Crystal; Space group; Functional; Remark; Formation energy per atom [eV/atom]
Mg3Hf2TiIr3Al3; Imm2; r2SCAN; -; -0.7
MnTiBaAs2O; Pmmm, no. 47; HSE06; doubtful; -1.5
Ta4GaSiN2; P-6m2; TM; doubtful: it includes the strain energy of another functional's geometry; -0.7
ordered Lu2CS0.5Se0.5; P-6m2, no. 187; r2SCAN; -; -1.5
Al6Ni2FeMn3; Cmmm, no. 65; PBEsol; -; -0.4
Pt2W; I4/mmm, no. 139; GAM; -; 0.0
Au2ScMg; Fm-3m, no. 225; r²SCAN-L; -; -0.7
RhKF6; R-3, no. 148; mBEEF; -; -2.1
GaRhV6; Pm-3, no. 200; vdW-DF3-opt1; -; -0.3
CGe8Si3; P3m1, no. 156; PBEsol; -; 0.3
WNb2Si2; P4/mbm; LDA; -; -0.5
K2AsF5; I4mm, no. 107; r2SCAN; -; -2.7